{"formula": "tetragonal SrPt2B2C", "sg": "I4/mmm, no. 139", "xc": "PBEsol", "logarithmic mean energy of the phonons that couple [meV]": 26.6, "product of λ and the phonons' mean square energy [meV²]": 471}
{"formula": "tetragonal BaPdH2", "sg": "P4/mmm, no. 123", "xc": "PBEsol", "logarithmic mean energy of the phonons that couple [meV]": 34.1, "London penetration depth without defects [nm]": 46, "coherence length without defects [nm]": 3196, "spread of the superconducting gap over the Fermi surface [%]": 166, "product of λ and the phonons' mean square energy [meV²]": 1508}
{"formula": "hexagonal BaAlSn", "sg": "P-6m2, no. 187", "xc": "PBEsol", "logarithmic mean energy of the phonons that couple [meV]": 9.3, "London penetration depth without defects [nm]": 108, "coherence length without defects [nm]": 66, "spread of the superconducting gap over the Fermi surface [%]": 20, "product of λ and the phonons' mean square energy [meV²]": 128, "thermodynamic critical field at 0 K [mT]": 34}
{"formula": "cubic TiTaRu2", "sg": "Fm-3m, no. 225", "xc": "r²SCAN", "logarithmic mean energy of the phonons that couple [meV]": 17.0, "London penetration depth without defects in r2SCAN [nm]": 53, "coherence length without defects in r2SCAN [nm]": 51, "spread of the superconducting gap over the Fermi surface in r2SCAN [%]": 58, "product of λ and the phonons' mean square energy in r2SCAN [meV²]": 267}